First-principles data

PBEsol+SOC gives the Gd_Y defect in trigonal Y3Pt2Au3 in No. 157 (1 out of 9) an electronic density of states near the Fermi level (within about 0.4 eV) of 0.583 states/eV per atom, a net spin magnetization integrated over the cell of 7.072 Bohr magnetons, a highest spin magnetic moment among all atomic sites of 6.747 Bohr magnetons and a maximum absolute local orbital moment of 0.051 Bohr magnetons.
r²SCAN gives the P_As defect in tetragonal VPd5As in No. 123 (1 out of 4) an electronic density of states near the Fermi level (within about 0.4 eV) of 0.507 states/eV per atom, a spin polarization near the Fermi level of 56.86 %, a net spin magnetization integrated over the cell of 8.589 Bohr magnetons and a highest spin magnetic moment among all atomic sites of 2.083 Bohr magnetons.
GGA-PBEsol gives the neutral V_Ag defect (site 3 of 4) in triclinic Pt3Ag2 in No. 1 (30 atoms per supercell) an electronic density of states near the Fermi level (within about 0.4 eV) of 0.913 states/eV per atom.
r²SCAN predicts that the Al_Sn defect (site 6 of 7) in orthorhombic Sn7Ge2Si5 in No. 44 (1 out of 14) has an electronic density of states near the Fermi level (within about 0.4 eV) of 0.123 states/eV per atom.
r²SCAN gives Cd substituting for Zn in CuZnRhO4 in Imma (1 in 4) an electronic density of states near the Fermi level (within about 0.4 eV) of 0.592 states/eV per atom.
r²SCAN+D3(BJ)-ATM predicts that the neutral Vac_O defect (4-fold site) in rhombohedral V6WO12 in No. 148 (38 atoms per supercell) has an electronic density of states near the Fermi level (within about 0.4 eV) of 0.309 states/eV per atom, a spin polarization near the Fermi level of 90.12 %, a net spin magnetization integrated over the cell of 24 Bohr magnetons and a highest spin magnetic moment among all atomic sites of 1.639 Bohr magnetons.
SCAN+rVV10 predicts that orthorhombic CoIr2Ni3GeSi5 in No. 25 has an electronic density of states near the Fermi level (within about 0.4 eV) of 0.283 states/eV per atom, a spin polarization near the Fermi level of -11.04 % and a highest spin magnetic moment among all atomic sites of 0.699 Bohr magnetons.
r²SCAN+SOC gives tetragonal Fe4AlSi3 in No. 123 an electronic density of states near the Fermi level (within about 0.4 eV) of 0.454 states/eV per atom.
HSE predicts that the Sb_Ni defect in L12 Ni3Ge (8.33% Sb substitution) has an electronic density of states near the Fermi level (within about 0.4 eV) of 0.432 states/eV per atom.
GGA-PBEsol predicts that the neutral Si_Ni defect (next to 10 Ni and 2 Si) in tetragonal Ni8Si in No. 139 (27 atoms per supercell) has an electronic density of states near the Fermi level (within about 0.4 eV) of 1.254 states/eV per atom, a spin polarization near the Fermi level of -11.63 %, a net spin magnetization integrated over the cell of 2.801 Bohr magnetons and a highest spin magnetic moment among all atomic sites of 0.170 Bohr magnetons.
r²SCAN+SOC predicts that monoclinic LaRhSb2 in No. 12 has an electronic density of states near the Fermi level (within about 0.4 eV) of 0.707 states/eV per atom.
SG4 gives As substituting for Pt in fluorite-type PtAl2 in Fm-3m (1 in 16) an electronic density of states near the Fermi level (within about 0.4 eV) of 0.363 states/eV per atom.
r²SCAN predicts that a neutral Ga vacancy in Ti3Ga2N in P4132 (24-atom cell) has an electronic density of states near the Fermi level (within about 0.4 eV) of 0.798 states/eV per atom.
r²SCAN+D3(BJ) gives the neutral V_Mo defect (next to 3 C and 3 N) in hexagonal NbMo3C2N2 in No. 187 (32 atoms per supercell) an electronic density of states near the Fermi level (within about 0.4 eV) of 0.344 states/eV per atom.
SCAN+rVV10 predicts that monoclinic CaY3Ni8 in No. 8 has an electronic density of states near the Fermi level (within about 0.4 eV) of 0.763 states/eV per atom.
GGA-PBEsol predicts that the neutral V_Ti defect in monoclinic Sc3Ti2TaN6 in No. 12 (36 atoms per supercell) has an electronic density of states near the Fermi level (within about 0.4 eV) of 0.246 states/eV per atom.
GGA-PBEsol gives the neutral V_Pt defect (site 3 of 3) in tetragonal Sc2Pt8As in No. 123 (33 atoms per supercell) an electronic density of states near the Fermi level (within about 0.4 eV) of 0.422 states/eV per atom.
r²SCAN predicts that the neutral Rh_i defect in trigonal Ba2Rh in No. 164 (36 atoms per supercell) (remark: doubtful: the cells may differ in a second way, such as a distortion that only some of them made, so their differences needn't come from the stated change) has an electronic density of states near the Fermi level (within about 0.4 eV) of 0.615 states/eV per atom.
r²SCAN+rVV10+SOC gives tetragonal Ta3Pd7Au2 in No. 139 an electronic density of states near the Fermi level (within about 0.4 eV) of 0.454 states/eV per atom.
GGA-PBEsol predicts that the Ca_La defect in anti-ThCr2Si2-type La2BiO2 (1 out of 10) has an electronic density of states near the Fermi level (within about 0.4 eV) of 0.169 states/eV per atom.
HSE predicts that Ti5O in C2/c has an electronic density of states near the Fermi level (within about 0.4 eV) of 0.481 states/eV per atom.
MS-B86bl gives the neutral Al_Sc defect in hexagonal Sc2ZrAl6 in No. 191 (54 atoms per supercell) an electronic density of states near the Fermi level (within about 0.4 eV) of 0.370 states/eV per atom.
GGA-PBEsol gives orthorhombic Co3NiSiGe in No. 31 an electronic density of states near the Fermi level (within about 0.4 eV) of 0.874 states/eV per atom, a spin polarization near the Fermi level of -22.33 %, a polycrystalline shear modulus in the Voigt-Reuss-Hill approximation of 95.27 GPa, a Hill Young's modulus E_H of 250.4 GPa, a highest spin magnetic moment among all atomic sites of 0.588 Bohr magnetons and a ν (Hill average) of 0.314.
LDA predicts that the Pb_Al defect (next to 5 Al, 4 Ni and 4 Pt) in tetragonal RhPtNiAl3 in No. 99 (1 out of 12) has an electronic density of states near the Fermi level (within about 0.4 eV) of 0.382 states/eV per atom.
r²SCAN gives the neutral Zn_La defect (12-fold site) in tetragonal La3ScZn4 in No. 123 (32 atoms per supercell) an electronic density of states near the Fermi level (within about 0.4 eV) of 0.866 states/eV per atom.
GGA-PBEsol gives the neutral Bi_Te defect in trigonal La3Bi2Te in No. 164 (24 atoms per supercell) an electronic density of states near the Fermi level (within about 0.4 eV) of 0.353 states/eV per atom.
HSE12s predicts that the Nb_W defect in tetragonal WMoNi2 in No. 123 (1 out of 8) has an electronic density of states near the Fermi level (within about 0.4 eV) of 0.636 states/eV per atom.
GGA-PBEsol gives Ta substituting for Hf (next to 6 N) in Hf2VCN2 in P3m1 (1 in 8) (remark: doubtful: the cells may differ in a second way, such as a distortion that only some of them made, so their differences needn't come from the stated change) an electronic density of states near the Fermi level (within about 0.4 eV) of 0.373 states/eV per atom.
rev-vdW-DF2 predicts that the Sb_Nb defect (3-fold site) in trigonal Nb2W2S7Te in No. 156 (25% Sb substitution) has an electronic density of states near the Fermi level (within about 0.4 eV) of 0.376 states/eV per atom.
GGA-PBEsol predicts that tetragonal Mg12RhIn3 in No. 123 has an electronic density of states near the Fermi level (within about 0.4 eV) of 0.437 states/eV per atom.
GGA-PBEsol predicts that the neutral V_Y defect (next to 2 Bi, 1 Si and 3 Te) in rhombohedral Y8SiBi3Te4 in No. 166 (32 atoms per supercell) has an electronic density of states near the Fermi level (within about 0.4 eV) of 0.295 states/eV per atom.
r²SCAN+SOC gives Nb substituting for V in A15 V3Pd in Pm-3n (1 in 24) an electronic density of states near the Fermi level (within about 0.4 eV) of 1.260 states/eV per atom.